Calculated properties

Compound & Case & Theory & Remark & Formation energy of a shear domain wall within the FK model [eV/nm] & Tensile DW energy (FK model) [eV/nm] & Tensile domain-wall width w from the Frenkel-Kontorova (FK) model [nm] \\
\hline
a bilayer of α-In2Se3-type In2S3 (fourfold side down) on α-In2Se3-type In2S3 (fourfold side up) sliding from AcBbA BcCaB to AcBbA CaAbC stacking & at -2% biaxial strain, sites lettered from the bottom, anions in capitals & r2SCAN+rVV10 & not checked against measurements; a layer's own planes slip at some shifts, so it may keep its form only by symmetry & 0.651 & 1.226 & 7.23 \\
bilayer of MoSiGeN4 (N-Ge-N-Mo-N-Si-N from the bottom) on MoSiGeN4 (N-Si-N-Mo-N-Ge-N from the bottom) sliding from AbBcBbA BcCaCcB to AbBcBbA CaAbAaC stacking & sites lettered from the bottom, anions in capitals & r2SCAN+rVV10 & not checked against measurements & 1.723 & 2.914 & 10.77 \\